Relaxed structures from a DFT study of the aqueous cleavage of the Si-Si bond of SiH2-Si on an edge of a ten-atom cage cut from silicon and capped with H, as on a (100) face (a cluster model of silicon) by water (helped by H3PO4); 3 further explicit waters

They can include metastable forms and fragments. Learned potentials proposed many of the starting structures.

The reactants' complex (27 H, 8 O, 1 P and 10 Si atoms, singlet), relaxed in B3LYP-D4 in a continuum of water:
46
pbc="F F F"
Si -1.888 0.496 -0.11
Si -1.383 -0.571 1.918
Si 0.885 -0.338 2.477
Si 1.45 1.939 2.572
Si 0.985 2.944 0.503
Si -1.304 2.765 0.017
Si -2.551 3.793 1.719
Si -2.105 2.74 3.769
Si -2.645 0.46 3.611
Si 0.179 2.974 4.252
O 0.202 -0.811 -3.689
O 0.834 -4.39 -2.3
P -0.331 -3.676 -1.51
O 0.337 -2.75 -0.425
O -1.107 -2.756 -2.525
O -1.242 -4.664 -0.898
O 2.934 -2.896 -2.815
O 1.766 -0.819 -1.48
O 2.059 -1.944 -5.271
H -1.173 -0.134 -1.246
H -3.352 0.376 -0.366
H -1.754 -2.013 1.851
H 1.118 -0.956 3.814
H 1.763 -1.032 1.499
H 2.903 2.082 2.881
H 1.397 4.375 0.524
H 1.774 2.261 -0.564
H -1.591 3.431 -1.288
H -2.199 5.238 1.808
H -4.004 3.697 1.403
H -2.916 3.376 4.848
H -2.376 -0.205 4.917
H -4.099 0.313 3.32
H 0.53 4.419 4.339
H 0.488 2.35 5.569
H 0.815 -1.171 -4.386
H -0.337 -0.123 -4.108
H 1.658 -3.841 -2.5
H 0.884 -1.973 -0.763
H -0.599 -2.009 -2.981
H 2.77 -2.099 -2.258
H 3.803 -3.242 -2.561
H 1.207 -0.556 -2.251
H 1.997 -0.01 -1
H 1.727 -2.672 -5.819
H 2.488 -2.379 -4.498

The products' complex (27 H, 8 O, 1 P and 10 Si atoms, singlet), relaxed in B3LYP-D4 in a continuum of water:
46
pbc="F F F"
Si -1.273 -2.099 3.857
Si -1.236 -0.009 2.787
Si -2.378 -0.168 0.739
Si -1.881 -2.017 -0.632
Si -1.474 -3.992 0.577
Si -0.176 -3.674 2.507
Si 2.039 -3.01 2.082
Si 2.271 -0.786 1.359
Si 1.008 0.67 2.691
Si -0.148 -1.7 -2.192
O 2.744 4.324 0.857
O 0.571 1.862 -0.917
P 0.229 3.226 -1.419
O 1.052 3.601 -2.711
O -1.296 3.421 -1.733
O 0.495 4.388 -0.414
O -2.215 1.454 -3.163
O 0.049 -0.091 -2.58
O 1.226 1.62 -4.399
H -0.604 -1.996 5.184
H -2.678 -2.54 4.085
H -1.986 0.978 3.621
H -3.82 -0.31 1.098
H -2.244 1.091 -0.038
H -3.117 -2.241 -1.443
H -0.82 -4.982 -0.324
H -2.777 -4.574 1.008
H -0.116 -4.983 3.224
H 2.795 -3.155 3.358
H 2.657 -3.932 1.089
H 1.808 -0.67 -0.045
H 1.539 0.624 4.083
H 1.13 2.072 2.209
H -0.524 -2.363 -3.467
H 1.126 -2.296 -1.719
H 0.807 0.884 -3.894
H 3.712 -0.409 1.395
H 2.738 3.567 1.466
H 1.13 2.851 -3.395
H -1.707 2.668 -2.284
H -1.482 0.807 -3.049
H 3.495 4.159 0.263
H 0.272 0.581 -1.867
H -2.988 1.033 -2.754
H 1.392 4.358 0.068
H 0.657 1.756 -5.172

An intermediate (27 H, 8 O, 1 P and 10 Si atoms, singlet), relaxed in B3LYP-D4 in a continuum of water:
46
pbc="F F F"
Si -3.57 2.044 1.975
Si -1.971 2.181 0.265
Si 0.175 2.137 1.227
Si 0.546 0.623 2.996
Si -1.36 0.085 4.263
Si -3.342 -0.045 3.019
Si -3.287 -1.8 1.456
Si -1.553 -1.572 -0.123
Si -2.351 0.369 -1.179
Si 1.701 -1.309 2.311
O 1.513 -1.622 0.669
O 3.622 -0.271 -3.54
P 2.572 -0.897 -2.61
O 2.592 -2.414 -2.839
O 1.139 -0.39 -2.94
O 2.947 -0.525 -1.15
O 2.132 -3.847 -0.85
O 3.265 2.114 -4.207
O 0.9 2.191 -2.772
H -3.41 3.14 2.974
H -4.933 2.187 1.385
H -2.093 3.504 -0.422
H 1.206 1.894 0.174
H 0.457 3.497 1.774
H 1.488 1.311 3.933
H -1.519 1.139 5.308
H -1.092 -1.195 4.98
H -4.459 -0.226 3.997
H -4.678 -1.88 0.902
H -3.14 -3.047 2.274
H -2.026 -2.624 -1.112
H -3.809 0.428 -1.526
H -1.646 0.666 -2.462
H 3.163 -1.132 2.499
H 1.264 -2.499 3.088
H 3.49 0.732 -3.847
H 1.9 -3.174 -0.166
H 3.134 2.215 -5.164
H 2.364 -0.925 -0.407
H 0.982 0.611 -2.848
H 2.38 -3.051 -2.015
H 1.332 -4.387 -0.964
H 0.514 -1.591 0.369
H 2.394 2.32 -3.793
H 0.036 2.545 -3.041
H 1.031 2.49 -1.857
